Formula & Symmetry & Case & Method & Remark & Fermi contact term of the ¹¹⁹Sn hyperfine interaction [MHz] & A_dip(¹¹⁹Sn) (A∥ = A_iso + 2A_dip) [MHz] \\
\hline
rutile SnO2 & P4_2/mnm & Sc(Sn) center, charge +1, spin 1, about C2v symmetry, nucleus: Sn with 6 O at 2.06 to 2.08 Å, 3.61 Å from the atom with the most spin, mean of 4 alike & HSE06 hybrid DFT & the isotropic part lacks core polarization & 11.9 & -0.63 \\